[r²SCAN with HSE06 band edges] BaHfN2 (space group P4/nmm), Ba vacancy (V_Ba) (remark: further charges may be stable): E(-/2-) - E_VBM = 0.40 eV, E_CBM - E(-/2-) = 1.88 eV
[r²SCAN with HSE06 band edges] Hf2ZrPt4Sb4 (space group I-42m), Sb-site Se (Se_Sb), 4c site (0, 0.5, 0), most favorable growth conditions for this defect (remark: further charges may be stable): formation energy (charge +1, Fermi level at VBM) = 1.06 eV, formation energy (charge 0, Fermi level at VBM) = 2.24 eV